Calculated properties

Within r²SCAN+rVV10, Al_Mn in tetragonal sodium manganese tin selenide (Na2MnSnSe4) (I-4) (substitution level 1/4) (remark: doubtful: the moment doesn't fit the electron count, so bands are partly filled on this k-mesh) is found to have a cell spin magnetic moment of 4.25 μB and a largest local magnetic moment (spin contribution) of 4.445 μB. orthorhombic NaBa2Sr2Ta3O12 (Fmmm) was studied in r²SCAN (remark: doubtful: the cell and its end members may not have kept one structure), where its ΔE_mix vs. Im-3m NaBa4Ta3O12 and Im-3m NaSr4Ta3O12 equals 2.469 meV per atom. Co_Ru in cubic Mo3Ru intermetallic (Pm-3n) (25% Co-doped) was studied in HSE12s, where its DOS within ~0.4 eV of E_F equals 0.753 states/eV per atom, its spin polarization P close to the Fermi level equals 3.27 %, its cell spin magnetic moment equals 3.45 μB and its largest local magnetic moment (spin contribution) equals 2.516 μB. Within GGA-PBEsol, the tetragonal Cu2HgSiS4(100) surface (I-42m) (5.4 Å thick film) is found to have an E_vac − E_CBM of 4.75 eV. Within GGA-PBEsol, Ga_V in tetragonal ZnV2O4 (substitution level 1/8) is found to have a substitution energy E_sub of 1.13 eV. Neutral Mo_i in cubic MoPd12 intermetallic (Im-3) (26 atoms/cell) was studied in DFT-LDA, where its DOS within ~0.4 eV of E_F equals 1.028 states/eV per atom. Within PET-OMat-S (machine-learned potential), In_Zn in tetragonal zinc nickel selenide (ZnNi2Se4) (I4_1/amd) (substitution level 1/4) is found to have a substitution energy E_sub of 0.24 eV. The (11-20) facet of trigonal barium strontium palladium phosphide (BaSrPd2P2) (P-3m1) (4.1 Å thick film) was studied in HISS, where its E_vac − E_F equals 2.47 eV. The (110) surface of W4B3 (C2/m) (11.8 Å film) was studied in r²SCAN, where its calculated band gap equals 0.00 eV. Within PET-MAD-S 1.6 (machine-learned potential), the (010) facet of monoclinic Rh2CuAl8 intermetallic (C2/m) (13.6 Å thick film) is found to have a surface formation energy of 1.16 J/m2. Within WC, the (001) facet of orthorhombic YZr5Zn6 intermetallic (Immm) (14.1 Å thick film) is found to have a DOS within ~0.2 eV of E_F of 0.891 states/eV per atom. Within GGA-PBEsol, cubic Ti6PdAu intermetallic (Pm-3) is found to have a DOS within ~0.4 eV of E_F of 1.201 states/eV per atom.